First-principles data

1. individual Ir adatom on Ag(111) at +3% (tensile) in-plane biaxial strain: r2SCAN+rVV10 (remark: functionals disagree on its spin) d_min(adatom–Ag) at the saddle point of the lowest-energy hopping path 2.58 Å, height h at the TS of the most favorable hop, above the top atom of the clean surface 1.79 Å, Bader charge at the transition state for the most favourable hop -0.27 e, adatom local spin magnetic moment, magnitude, by Hirshfeld analysis at the saddle of the minimum-barrier hop 1.62 μ_B